BaHCl3 in No. 14 by r2SCAN+rVV10 -> abs(CQ) for H 0.079 MHz, highest zero-field quadrupole resonance frequency of the H nuclei 0.060 MHz
NpAg2Sr2S5 in No. 12 by r2SCAN meta-GGA -> VBM-referenced center of mass of the occupied S 3p partial DOS -2.51 eV
CuMg2InSe4 in Cm by r2SCAN+rVV10 -> average volume of copper atoms by Bader partitioning 15.9 Å^3, average volume of magnesium atoms by Bader partitioning 6.7 Å^3, average volume of indium atoms by Bader partitioning 21.0 Å^3, average volume of selenium atoms by Bader partitioning 37.7 Å^3
MnAc2NaO6 in No. 14 by r2SCAN+U -> net magnetic moment μ 0.20 μB per atom
Mg3Y3C in No. 227 by r2SCAN meta-GGA (remark: metallic, and in good metals electrons carry most of the heat) -> Pugh's ratio B/G 1.77, speed of sound (longitudinal) 5.48 km s⁻¹, speed of sound (transverse waves) 3.11 km s⁻¹, average acoustic velocity 3.46 km s⁻¹, Debye temperature TD 361 K, minimum phonon thermal conductivity 0.80 W/(m·K)
PdSc2Ge3 in No. 8 by r2SCAN meta-GGA -> calculated bandgap energy 0.00 eV
Sr2SnSe2S2 in P21/m by r2SCAN+rVV10 -> calculated min. direct gap (incl. SOC) 1.85 eV
Zn8Ba3 in No. 71 by r2SCAN meta-GGA -> shortest Zn–Zn distance 2.60 Å, shortest Ba–Zn bond length 3.46 Å